We ran DFT (r2SCAN) on Ti2AlN [P63/mmc] (MAX-phase structure, in shear on (10-10) along [-12-10], other stresses relaxed) and found that its volume change (at 1.4% shear strain) is 0.0 %, its volume change (at 3.5% shear strain) is 0.0 %, its volume change (at 7% shear strain) is 0.2 %, its volume change (at 10.5% shear strain) is 0.5 %, its volume change (at 14% shear strain) is 0.7 % and its volume change (at 17.5% shear strain) is 0.9 %.
We ran DFT (r2SCAN) on NNb [Fm-3m] (under a constant hydrostatic pressure of 4 GPa, in tension along [100], other stresses relaxed, stress and strain counted from the hydrostatic state) (remark: in r2SCAN the structure is unstable, or nearly so, even before it's strained) and found that its volume change (at 15% tensile strain) is 9.5 % and its volume change (at 17.5% tensile strain) is 11.0 %.